Computed values

r2SCAN+rVV10 with HSE06 band edges predicts that K2PtS2(011) on PbS(100) (remark: this method missed its lab check) has a band offset CBM(K2PtS2) − CBM(PbS) of 1.80 eV.
r2SCAN+rVV10 with HSE06 band edges predicts that MoSe2(0001) on PbSe(111) (remark: this method missed its lab check) has a band offset CBM(MoSe2) − CBM(PbSe) of 0.13 eV.
r2SCAN+rVV10 with HSE06 band edges gives Bi2S3(100) on trigonal Si3N4(10-10) a band offset CBM(Bi2S3) − CBM(Si3N4) of -4.62 eV.
r2SCAN+rVV10 predicts that AlInAs2(001) [zincblende (100)] on MgGeP2(001) (remark: not checked against measurements) has a band offset CBM(AlInAs2) − CBM(MgGeP2) of -0.09 eV.
r2SCAN+rVV10 with HSE06 band edges predicts that Bi2O3(010) on rhombohedral CuAlO2(01-12) (remark: this method missed its lab check) has a band offset CBM(Bi2O3) − CBM(CuAlO2) of -0.95 eV.
r2SCAN+rVV10 with HSE06 band edges gives Fm-3m PbS(100) on Cmcm InI(010) (remark: this method missed its lab check) a band offset CBM(PbS) − CBM(InI) of -0.97 eV.
r2SCAN+rVV10 with HSE06 band edges predicts that PdSe(001) on InGaAs2(001) [zincblende (100)] (remark: this method missed its lab check) has a band offset CBM(PdSe) − CBM(InGaAs2) of -0.14 eV.
r2SCAN+rVV10 with HSE06 band edges gives BaTe(100) on Bi4Si3O12(100) a band offset CBM(BaTe) − CBM(Bi4Si3O12) of -0.21 eV.